Relaxed structures from a DFT study of these cases, among others:
- initially bare cubic TaN(100), after replacing 1.3 N per nm² by 3 F each
- the reaction N(surface) + 3 HF(g) → 3 F(surface) + NH3(g) on initially bare cubic TaN(100), after replacing 2.6 N per nm² by 3 F each
- the reaction N(surface) + 3/2 F2(g) → 3 F(surface) + 1/2 N2(g) on initially bare cubic TaN(100), after replacing 2.6 N per nm² by 3 F each
- the removal of one surface atom as TaF(g) on initially bare cubic TaN(100), after replacing 2.6 N per nm² by 3 F each
- the removal of one surface atom as TaF5(g) on initially bare cubic TaN(100), after replacing 2.6 N per nm² by 3 F each
- the removal of one surface atom as NF3(g) on initially bare cubic TaN(100), after replacing 2.6 N per nm² by 3 F each
- the removal of one surface atom as Ta(g) on bare cubic TaN(100)
- the reaction N(surface) + 3 HF(g) → 3 F(surface) + NH3(g) on initially bare cubic TaN(100), after replacing 5.2 N per nm² by 3 F each

They can include metastable forms and reference structures, such as a clean host or a free molecule. Learned potentials proposed many of the starting structures, and made any amorphous part.

The surface at one coverage (F3N31Ta32, net moment 0.4 μB), relaxed in r2SCAN+rVV10 with the first 32 atoms held:
66
Lattice="8.7743 0 0 0 8.7743 0 0 0 26" pbc="T T F"
N 0 0 2
Ta 2.194 0 2
N 4.387 0 2
Ta 6.581 0 2
Ta 0 2.194 2
N 2.194 2.194 2
Ta 4.387 2.194 2
N 6.581 2.194 2
N 0 4.387 2
Ta 2.194 4.387 2
N 4.387 4.387 2
Ta 6.581 4.387 2
Ta 0 6.581 2
N 2.194 6.581 2
Ta 4.387 6.581 2
N 6.581 6.581 2
Ta 0 0 4.194
N 2.194 0 4.194
Ta 4.387 0 4.194
N 6.581 0 4.194
N 0 2.194 4.194
Ta 2.194 2.194 4.194
N 4.387 2.194 4.194
Ta 6.581 2.194 4.194
Ta 0 4.387 4.194
N 2.194 4.387 4.194
Ta 4.387 4.387 4.194
N 6.581 4.387 4.194
N 0 6.581 4.194
Ta 2.194 6.581 4.194
N 4.387 6.581 4.194
Ta 6.581 6.581 4.194
N 6.7 6.748 6.32
Ta 2.069 0.133 6.401
Ta 4.566 2.093 6.412
N 2.395 2.31 6.386
N 6.768 2.358 6.38
N 4.329 4.268 6.431
N 8.692 4.301 6.397
Ta 6.503 4.539 6.398
N 2.314 6.705 6.435
N 4.264 8.668 6.394
N 8.645 8.694 6.383
Ta 6.493 0.151 6.473
Ta 0.166 2.122 6.453
Ta 2.143 4.496 6.517
Ta 4.5 6.47 6.485
Ta 0.097 6.495 6.551
Ta 6.589 2.121 8.428
Ta 2.137 2.3 8.437
Ta 6.48 6.55 8.363
Ta 4.482 8.758 8.441
Ta 2.146 6.595 8.526
Ta 0.007 8.715 8.462
N 2.285 0.116 8.568
N 4.403 2.186 8.618
Ta 0.027 4.346 8.606
N 6.542 4.348 8.57
N 8.76 2.171 8.711
Ta 4.337 4.472 8.661
N 2.185 4.439 8.826
N 4.278 6.646 8.788
N 6.631 8.712 8.807
F 0.778 7.356 9.958
F 8.621 4.684 10.469
F 4.474 4.357 10.563

The surface at one coverage (F6N30Ta32, net moment 2.3 μB), relaxed in r2SCAN+rVV10 with the first 32 atoms held:
68
Lattice="8.7743 0 0 0 8.7743 0 0 0 26" pbc="T T F"
N 0 0 2
Ta 2.194 0 2
N 4.387 0 2
Ta 6.581 0 2
Ta 0 2.194 2
N 2.194 2.194 2
Ta 4.387 2.194 2
N 6.581 2.194 2
N 0 4.387 2
Ta 2.194 4.387 2
N 4.387 4.387 2
Ta 6.581 4.387 2
Ta 0 6.581 2
N 2.194 6.581 2
Ta 4.387 6.581 2
N 6.581 6.581 2
Ta 0 0 4.194
N 2.194 0 4.194
Ta 4.387 0 4.194
N 6.581 0 4.194
N 0 2.194 4.194
Ta 2.194 2.194 4.194
N 4.387 2.194 4.194
Ta 6.581 2.194 4.194
Ta 0 4.387 4.194
N 2.194 4.387 4.194
Ta 4.387 4.387 4.194
N 6.581 4.387 4.194
N 0 6.581 4.194
Ta 2.194 6.581 4.194
N 4.387 6.581 4.194
Ta 6.581 6.581 4.194
Ta 6.42 8.614 6.346
N 8.702 0.002 6.437
N 4.283 0.134 6.443
N 6.655 2.042 6.406
N 2.277 2.137 6.416
Ta 4.495 2.331 6.366
Ta 2.111 4.33 6.353
N 8.673 4.4 6.436
N 4.297 4.513 6.408
N 6.68 6.425 6.395
N 2.283 6.553 6.407
Ta 4.489 6.695 6.388
Ta 0.051 2.226 6.606
Ta 6.502 4.268 6.567
Ta 0.061 6.569 6.604
Ta 2.143 8.74 6.642
N 2.397 4.375 8.399
N 6.381 8.772 8.402
Ta 2.166 2.195 8.537
N 4.38 2.187 8.534
Ta 6.611 2.185 8.503
Ta 0.046 4.4 8.536
Ta 2.185 6.578 8.525
Ta 6.606 6.579 8.495
Ta 8.71 8.768 8.545
Ta 4.601 4.391 8.647
N 4.386 6.584 8.57
Ta 4.168 8.769 8.685
N 6.786 4.386 8.894
N 1.98 0.001 8.964
F 7.771 1.405 10
F 1.007 2.94 10.012
F 0.998 5.804 9.992
F 7.772 7.359 9.991
F 4.396 4.378 10.534
F 4.394 0.058 10.563

The surface at one coverage (F12N28Ta32, net moment 1.4 μB), relaxed in r2SCAN+rVV10 with the first 32 atoms held:
72
Lattice="8.7743 0 0 0 8.7743 0 0 0 26" pbc="T T F"
N 0 0 2
Ta 2.194 0 2
N 4.387 0 2
Ta 6.581 0 2
Ta 0 2.194 2
N 2.194 2.194 2
Ta 4.387 2.194 2
N 6.581 2.194 2
N 0 4.387 2
Ta 2.194 4.387 2
N 4.387 4.387 2
Ta 6.581 4.387 2
Ta 0 6.581 2
N 2.194 6.581 2
Ta 4.387 6.581 2
N 6.581 6.581 2
Ta 0 0 4.194
N 2.194 0 4.194
Ta 4.387 0 4.194
N 6.581 0 4.194
N 0 2.194 4.194
Ta 2.194 2.194 4.194
N 4.387 2.194 4.194
Ta 6.581 2.194 4.194
Ta 0 4.387 4.194
N 2.194 4.387 4.194
Ta 4.387 4.387 4.194
N 6.581 4.387 4.194
N 0 6.581 4.194
Ta 2.194 6.581 4.194
N 4.387 6.581 4.194
Ta 6.581 6.581 4.194
F 4.39 0.001 6.236
F 2.178 2.189 6.245
F 6.607 2.221 6.223
F 0.002 4.387 6.244
F 4.374 4.406 6.235
F 2.178 6.567 6.236
F 6.575 6.567 6.245
F 0.021 8.761 6.235
N 6.597 0.007 8.133
N 4.388 2.207 8.131
N 8.756 2.192 8.239
N 6.58 4.374 8.237
N 4.367 6.591 8.239
N 2.206 8.758 8.238
Ta 4.404 0.017 8.33
Ta 6.56 2.178 8.282
N 2.179 4.368 8.257
N 8.752 6.566 8.255
Ta 2.181 2.205 8.352
Ta 0.008 4.396 8.414
Ta 4.361 4.383 8.382
Ta 2.14 6.531 8.376
Ta 6.591 6.567 8.351
Ta 8.772 8.748 8.383
Ta 4.303 2.059 10.24
Ta 6.446 8.691 10.24
Ta 2.154 0.043 10.325
Ta 8.726 2.253 10.336
Ta 6.639 4.34 10.335
Ta 4.431 6.54 10.325
Ta 2.206 4.361 10.384
Ta 8.747 6.595 10.384
N 6.462 2.075 10.472
N 2.118 2.259 10.694
N 6.647 6.507 10.694
N 4.245 8.633 10.658
F 7.955 3.569 11.846
F 1.011 5.4 11.779
F 3.549 5.425 11.805
F 1.04 7.935 11.807

The surface at one coverage (F12N28Ta32, net moment 1.3 μB), relaxed in r2SCAN+rVV10 with the first 32 atoms held:
72
Lattice="8.7743 0 0 0 8.7743 0 0 0 26" pbc="T T F"
N 0 0 2
Ta 2.194 0 2
N 4.387 0 2
Ta 6.581 0 2
Ta 0 2.194 2
N 2.194 2.194 2
Ta 4.387 2.194 2
N 6.581 2.194 2
N 0 4.387 2
Ta 2.194 4.387 2
N 4.387 4.387 2
Ta 6.581 4.387 2
Ta 0 6.581 2
N 2.194 6.581 2
Ta 4.387 6.581 2
N 6.581 6.581 2
Ta 0 0 4.194
N 2.194 0 4.194
Ta 4.387 0 4.194
N 6.581 0 4.194
N 0 2.194 4.194
Ta 2.194 2.194 4.194
N 4.387 2.194 4.194
Ta 6.581 2.194 4.194
Ta 0 4.387 4.194
N 2.194 4.387 4.194
Ta 4.387 4.387 4.194
N 6.581 4.387 4.194
N 0 6.581 4.194
Ta 2.194 6.581 4.194
N 4.387 6.581 4.194
Ta 6.581 6.581 4.194
F 4.398 0.008 6.238
F 2.194 2.196 6.248
F 6.579 2.188 6.224
F 0.001 4.385 6.238
F 4.378 4.395 6.239
F 2.195 6.573 6.224
F 6.579 6.583 6.248
F 0.001 8.771 6.238
N 6.593 0.018 8.248
N 4.397 2.21 8.237
N 8.762 2.188 8.23
N 6.571 4.385 8.218
N 0.008 6.574 8.23
N 4.374 6.597 8.238
N 2.205 8.772 8.216
Ta 6.581 2.224 8.287
N 2.183 4.406 8.25
Ta 2.19 6.614 8.287
Ta 4.397 0.013 8.405
Ta 2.192 2.179 8.372
Ta 4.379 4.399 8.405
Ta 8.768 4.384 8.404
Ta 6.581 6.569 8.372
Ta 0.007 8.77 8.402
Ta 2.322 0.058 10.332
Ta 0.052 2.072 10.333
Ta 4.338 2.33 10.338
Ta 2.065 4.345 10.338
Ta 6.452 4.446 10.333
Ta 8.723 6.46 10.333
Ta 4.437 6.718 10.338
Ta 6.71 8.732 10.337
N 6.584 2.199 10.358
N 2.192 6.585 10.358
N 2.197 2.203 10.72
N 6.579 6.59 10.72
F 8.059 0.725 11.841
F 5.109 3.675 11.84
F 0.717 5.114 11.842
F 3.667 8.063 11.839

The surface at one coverage (F18N26Ta32, net moment 1.4 μB), relaxed in r2SCAN+rVV10 with the first 32 atoms held:
76
Lattice="8.7743 0 0 0 8.7743 0 0 0 26" pbc="T T F"
N 0 0 2
Ta 2.194 0 2
N 4.387 0 2
Ta 6.581 0 2
Ta 0 2.194 2
N 2.194 2.194 2
Ta 4.387 2.194 2
N 6.581 2.194 2
N 0 4.387 2
Ta 2.194 4.387 2
N 4.387 4.387 2
Ta 6.581 4.387 2
Ta 0 6.581 2
N 2.194 6.581 2
Ta 4.387 6.581 2
N 6.581 6.581 2
Ta 0 0 4.194
N 2.194 0 4.194
Ta 4.387 0 4.194
N 6.581 0 4.194
N 0 2.194 4.194
Ta 2.194 2.194 4.194
N 4.387 2.194 4.194
Ta 6.581 2.194 4.194
Ta 0 4.387 4.194
N 2.194 4.387 4.194
Ta 4.387 4.387 4.194
N 6.581 4.387 4.194
N 0 6.581 4.194
Ta 2.194 6.581 4.194
N 4.387 6.581 4.194
Ta 6.581 6.581 4.194
F 0.024 0.021 6.239
F 4.384 0.009 6.249
F 6.632 2.253 6.218
F 8.723 4.327 6.218
F 2.197 6.572 6.249
F 6.557 6.56 6.239
F 2.204 2.197 6.261
F 4.376 4.384 6.261
N 6.623 0.017 8.203
Ta 6.567 2.138 8.249
Ta 0.014 4.443 8.249
N 8.732 6.564 8.203
N 2.236 0.008 8.29
N 0.029 2.207 8.307
N 4.441 2.192 8.299
N 2.14 4.389 8.299
N 6.552 4.373 8.307
N 4.345 6.573 8.29
Ta 2.163 6.59 8.406
Ta 6.519 6.627 8.404
Ta 0.062 8.728 8.404
Ta 4.418 8.765 8.406
Ta 2.267 2.206 8.453
Ta 4.314 4.375 8.453
N 6.778 2.21 10.247
N 8.577 4.371 10.247
Ta 2.313 0.037 10.408
Ta 6.679 0.028 10.361
Ta 0.181 2.162 10.441
Ta 6.4 4.418 10.441
Ta 4.268 6.544 10.408
Ta 8.676 6.553 10.361
Ta 4.565 2.076 10.478
Ta 2.016 4.505 10.478
F 0.798 0.736 11.778
F 3.214 1.445 11.793
F 3.367 5.136 11.793
F 5.783 5.845 11.779
F 7.678 7.678 11.786
F 5.602 0.692 11.931
F 1.258 3.157 11.919
F 5.323 3.424 11.919
F 0.979 5.889 11.932
F 3.29 7.678 11.867
